[r²SCAN-D4//ωB97X-D3(BJ)] gas-phase oxidative addition Rh(C2H4)2(acac) + HF -> RhH(C2H4)2(acac)F (acac = acetylacetonate), acac: acetylacetonate (remark: the same calculation in ωB97M-V missed its lab check on activation energies): ΔH‡ (298 K, singlet path, vs. separated reactants) = 116.1 kJ/mol
[r²SCAN-D4//ωB97X-D3(BJ)] the gas-phase protolysis Ru(Me-amd)2(CO)2 + HN(CH3)2 → Ru(N(CH3)2)(Me-amd)(CO)2 + HMe-amd, HMe-amd: N,N'-dimethylacetamidine, Me-amd: N,N'-dimethylacetamidinate (remark: the same calculation in ωB97M-V missed its lab check on activation energies; the saddle lies below the separated products): ΔH‡ (298 K, singlet path, vs. separated reactants) = -45.2 kJ/mol
[PBE0-D3(BJ)//ωB97X-D3(BJ)] the gas-phase protolysis SiH2(N(CH3)2)(OCH3) + CH3OH → SiH(N(CH3)2)(OCH3)2 + H2 (remark: the same calculation in ωB97M-V missed its lab check on activation energies): ΔH‡ (298 K, singlet path, vs. separated reactants) = 93.0 kJ/mol
[ωB97M-V//ωB97X-D3(BJ)] the gas-phase protolysis TiI4 + HBr → TiBrI3 + HI (remark: this method missed its lab check on activation energies): ΔH‡ (298 K, singlet path, vs. separated reactants) = 58.4 kJ/mol
[PW6B95-D3(BJ)//ωB97X-D3(BJ)] gas-phase reaction Si(CH3)4 + CH3SH → Si(CH3)3(SCH3) + CH4 (remark: the same calculation in ωB97M-V missed its lab check on activation energies): ΔH‡ (298 K, singlet path, vs. separated reactants) = 215.9 kJ/mol
[r²SCAN-D4//ωB97X-D3(BJ)] gas-phase reaction Ta(CH3)2Cl2F + HF → Ta(CH3)Cl2F2 + CH4 (remark: the same calculation in ωB97M-V missed its lab check on activation energies): ΔH‡ (298 K, singlet path, vs. separated reactants) = -4.8 kJ/mol
[PW6B95-D3(BJ)//ωB97X-D3(BJ)] Ti(CH3)Cl3 + CH3 → Ti(CH2)Cl3 + CH4 (abstraction, gas phase) (remark: the same calculation in ωB97M-V missed its lab check on activation energies): ΔH‡(298 K) relative to separated reactants on the doublet surface = 22.7 kJ/mol
[PW6B95-D3(BJ)//ωB97X-D3(BJ)] reaction ScCl3(g) + Si2Cl6(g) → Sc(SiCl3)Cl2(g) + SiCl4(g) (remark: not checked against measurements; the saddle lies below the separated products): ΔH‡ (298 K, singlet path, vs. separated reactants) = 49.6 kJ/mol
[PW6B95-D3(BJ)//ωB97X-D3(BJ)] gas-phase reaction Ta(NH2)Cl4 + NH3 → Ta(NH2)2Cl3 + HCl (remark: the same calculation in ωB97M-V missed its lab check on activation energies): ΔH‡ (298 K, singlet path, vs. separated reactants) = 48.1 kJ/mol
[PBE0-D3(BJ)//ωB97X-D3(BJ)] gas-phase insertion NbH3Cp2 + SiCl2 → NbH2(SiHCl2)Cp2 (remark: the same calculation in ωB97M-V missed its lab check on activation energies): ΔH‡ (298 K, singlet path, vs. separated reactants) = -57.1 kJ/mol
[PW6B95-D3(BJ)//ωB97X-D3(BJ)] gas-phase insertion pathway from RhH(CO)4 + SiHCl to Rh(SiH2Cl)(CO)4 (remark: the same calculation in ωB97M-V missed its lab check on activation energies): ΔH‡ (298 K, singlet path, vs. separated reactants) = -31.0 kJ/mol
[PW6B95-D3(BJ)//ωB97X-D3(BJ)] gas-phase reaction WF5I + HI → WF4I2 + HF (remark: the same calculation in ωB97M-V missed its lab check on activation energies; part of the path wasn't followed, so the barrier may be higher): ΔH‡ (298 K, singlet path, vs. separated reactants) = 98.9 kJ/mol
[PBE0-D3(BJ)//ωB97X-D3(BJ)] gas-phase reaction Si(CH3)3(OCH3) + CH3OH → Si(CH3)2(OCH3)2 + CH4 (remark: the same calculation in ωB97M-V missed its lab check on activation energies): ΔH‡ (298 K, singlet path, vs. separated reactants) = 156.6 kJ/mol
[r²SCAN-D4//ωB97X-D3(BJ)] the gas-phase protolysis TaI5 + (CH3)3CNH2 → Ta((CH3)3CNH)I4 + HI (remark: the same calculation in ωB97M-V missed its lab check on activation energies): ΔH‡ (298 K, singlet path, vs. separated reactants) = 37.3 kJ/mol
[PW6B95-D3(BJ)//ωB97X-D3(BJ)] gas-phase transfer of the allyl ligand from CpNi(allyl) to SiCl4, yielding CpNiCl and SiCl3CH2CHCH2 (remark: not checked against measurements): enthalpy barrier at 298 K with respect to the free reactants on the triplet potential energy surface = 104.1 kJ/mol
[CCSD(T)//ωB97X-D3(BJ)] the gas-phase protolysis NbF3I2 + HI → NbF2I3 + HF (remark: the same calculation in ωB97M-V missed its lab check on activation energies; its basis overbinds saddles with such heavy atoms, so the barrier is probably too low): ΔH‡ (298 K, singlet path, vs. separated reactants) = 29.7 kJ/mol